First-principles data

the electron-attachment-induced cleavage of vapor-phase HfCl(OH) into neutral Hf(OH) and the atomic chlorine anion was studied in B2GP-PLYP-D3(BJ)//ωB97X-D3(BJ) (remark: not checked against measurements; the spin-orbit correction may lower a closed shell slightly too much), where its thermodynamic energy threshold E_thr at 0 K equals 1.73 eV.
dissociative electron attachment to gas-phase HfF2(OH) producing HfF2⁻ and OH was studied in ωB97M-V//ωB97X-D3(BJ) (remark: not checked against measurements), where its thermodynamic energy threshold E_thr at 0 K equals 4.63 eV.
the gas-phase dissociative ionization e⁻ + Hf(SiMe3)Cl3 → Hf(SiMe3)Cl2⁺ (rearranged) + Cl + 2 e⁻ was studied in PBE0-D3(BJ)//ωB97X-D3(BJ) (remark: not checked against measurements), where its thermodynamic energy threshold E_thr at 0 K equals 11.55 eV.
the gas-phase ion-pair formation e⁻ + HfF4(NCMe) → HfF3(NCMe)⁺ + F⁻ + e⁻ (NCMe: acetonitrile) was studied in ωB97M-V//ωB97X-D3(BJ) (remark: not checked against measurements), where its thermodynamic energy threshold E_thr at 0 K equals 9.03 eV.
the gas-phase EI fragmentation pathway HfF4(C2H4) + e⁻ → [HfF4]⁺ + C2H4 + 2e⁻ was studied in B2GP-PLYP-D3(BJ)//ωB97X-D3(BJ) (remark: not checked against measurements), where its thermodynamic energy threshold E_thr at 0 K equals 14.63 eV.
Within CCSD(T)//ωB97X-D3(BJ), ion-pair production in the gas phase (e + CoFCl → CoCl⁺ + F⁻ + e) (remark: not checked against measurements) is found to have a thermodynamic energy threshold E_thr at 0 K of 10.52 eV.
dissociative electron ionisation of isolated In(NH3) (products: In⁺, NH3, 2 e⁻) was studied in PBE0-D3(BJ)//ωB97X-D3(BJ) (remark: not checked against measurements), where its thermodynamic energy threshold E_thr at 0 K equals 6.12 eV.
ion-pair production in the gas phase (e + C2H3Cl → C2H3⁺ + Cl⁻ + e) (parent molecule: chloroethylene) was studied in PBE0-D3(BJ)//ωB97X-D3(BJ) (remark: not checked against measurements), where its thermodynamic energy threshold E_thr at 0 K equals 9.21 eV.
Within r2SCAN-D4//ωB97X-D3(BJ), the gas-phase dissociative electron attachment e⁻ + MoOCl(OtBu) → MoCl(OtBu) + O⁻ (remark: not checked against measurements) is found to have a thermodynamic energy threshold E_thr at 0 K of 5.36 eV.
Within PBE0-D3(BJ)//ωB97X-D3(BJ), the electron-attachment-induced cleavage of vapor-phase HfH2 into neutral HfH and the atomic hydrogen anion (remark: not checked against measurements) is found to have a thermodynamic energy threshold E_thr at 0 K of 2.33 eV.
the gas-phase dissociative ionization e⁻ + Ti(MeCp)Cl3 → TiCl3 + MeCp⁺ + 2 e⁻ was studied in B2GP-PLYP-D3(BJ)//ωB97X-D3(BJ) (remark: not checked against measurements; a ground state's spin is unsure), where its thermodynamic energy threshold E_thr at 0 K equals 11.45 eV.
the gas-phase dissociative electron attachment e⁻ + Ir(acac)(C4H6) → Ir(acac)⁻ + 1,3-C4H6 (acac: acetylacetonato, ligand: butadiene) was studied in B2GP-PLYP-D3(BJ)//ωB97X-D3(BJ) (remark: not checked against measurements; a ground state's spin is unsure), where its thermodynamic energy threshold E_thr at 0 K equals 3.78 eV.